Simulation summary

* SbTaO4 (Cmmm): GGA-PBEsol (remark: without LO-TO splitting) highest zone-center phonon frequency 718 cm-1